First-principles data

Pca2_1 HfO$_2$ (001) slab in vacuum (6 cation layers), polar axis c, 1×2 cell, with 2 × (OH⁻ added on the positive face and H⁺ added on the negative face), doped with 1 N for O and 1 F for O per 52 Å² cell, dopants in the outermost cation layer at the polarization's negative face | PBEsol on r²SCAN+rVV10 geometries (remark: the same calculation in r2SCAN+rVV10 missed its lab check) | dopant segregation energy with respect to the film centre (negative if favourable) -1.612 eV per N
Pca2_1 ZrO$_2$ (100) slab in vacuum (6 cation layers), polar axis c, 1×2 cell, bare, doped with 2 N for O and 1 O vacancy per 51 Å² cell, dopants in the outermost cation layer | r²SCAN on r²SCAN+rVV10 geometries (remark: the same calculation in r2SCAN+rVV10 missed its lab check; the doped film is only metastable; the doped film is only metastable with the dopants in the middle) | dopant segregation energy with respect to the film centre (negative if favourable) -0.322 eV per N
vacuum-separated Hf$_{0.5}$Zr$_{0.5}$O$_2$ ($\bar{1}$11) slab containing 6 cation layers and constructed from the monoclinic structure (space group P21/c), Hf and Zr in alternate planes, bare, doped with 2 N for O and 1 O vacancy per 44 Å² cell, dopants in the outermost cation layer | PBEsol on r²SCAN+rVV10 geometries (remark: the same calculation in r2SCAN+rVV10 missed its lab check) | dopant segregation energy with respect to the film centre (negative if favourable) -0.473 eV per N